Calculated properties

crystal & symmetry & system & method & remark & result \\
\hline
monoclinic CuBi2AgCl8 & #13 & (021) facet & r2SCAN & - & surface energy σ 0.14 J/m² \\
monoclinic LuLi2SiN3 & #12 & - & DD-r²SCANH with spin-orbit coupling & - & theoretical electronic band gap 4.49 eV \\
trigonal Hf2CI2 & #164 & - & r²SCAN+rVV10 & - & interlayer slip barrier per unit area 1.98 meV/Å^2; energy barrier for interlayer sliding at the more resistant gap if two exist 1.98 meV/Å^2 \\
Rb4Sc3O6 & P-3m1 & - & r²SCAN+rVV10 & - & total magnetic moment per atom 0.00 μB/atom \\
orthorhombic PdBaS & #63 & - & r2SCAN & - & total magnetic moment per atom 0.00 μB/atom \\
Kurrol's salt (NaPO3) & P21/c & - & HSE06 & - & theoretical electronic band gap 7.28 eV \\
tetragonal Tl2Ir3Sc4 & #139 & (001) facet & r2SCAN & on (001), nearest to Tl & dissociative adsorption barrier of gas-phase H2 (r2SCAN) 1.13 eV; H2 dissociation TS energy (r2SCAN) 1.13 eV; r2SCAN final-state (FS) energy of H2 split into neighbouring adsorbates 0.66 eV \\
cubic ordered Mg0.25Cd0.75S & #221 & - & DD-RSH-CAM with spin-orbit coupling & - & theoretical DD-RSH-CAM minimum direct gap minus fundamental gap 0.71 eV \\
tetragonal SnBa3O5 & #123 & - & r2SCAN & - & atomic volume 17.7 Å³/atom \\
Cu2NiGe & Pmmn & - & r²SCAN+rVV10 & - & modulus of rigidity 56 GPa; tensile modulus 152 GPa \\
monoclinic SrMn4P6O24 & #5 & - & r²SCAN+U & - & atomic volume 12.6 Å³/atom \\
rhombohedral Al2Tb2Si3 & #166 & - & r2SCAN & - & B0 77 GPa \\
Pm30MgN30S & R-3 & - & r2SCAN & 4f moments left out & total magnetic moment per atom 0.00 μB/atom \\
orthorhombic LuZnBePO4F4 & #51 & - & HSE06 & - & theoretical smallest valence-to-conduction band separation at the same k-point 6.61 eV \\
orthorhombic SnAg2Cl4 & #42 & - & r²SCAN+rVV10 & - & crystallographic density Dx 4.74 g/cc; energy relative to competing phases 44 meV atom⁻¹; cohesive energy 3.01 eV/atom \\
orthorhombic PbCu24Ge7 & #44 & - & r2SCAN & - & crystallographic density Dx 9.15 g/cc; energy relative to competing phases 51 meV atom⁻¹; cohesive energy 3.81 eV/atom; total DOS at the Fermi energy 0.26 per eV per atom \\